Hf1 O4 V1 in No. 14, (001) slab, film thickness 9.7 Å | DFT-PBEsol | surface energy per unit area 0.99 J/m^2
As3 Bi1 Pd4 in No. 44, (010) slab, film thickness 18.0 Å | DFT-HSE06 (remark: doubtful: it includes the strain energy of another functional's geometry) | surface energy per unit area 0.95 J/m^2